First-principles data

Crystal; System; Theory; Remark; Relative energy with respect to the polar structure [meV per 5-atom cell]
an α-In2Se3-type monolayer of Al2S2Se (S-Al-Se-Al-S from the bottom); in a form with sixfold metals and the middle anion off-centre, on its own relaxed lattice; DFT (LDA); not checked against measurements; -112.17
Al2Se3 monolayer (α-In2Se3 prototype); in a form with sixfold metals and the middle anion centred (AbCaB), on the polar form's lattice; HSE06 on r2SCAN+rVV10 geometries; not checked against measurements; 295.13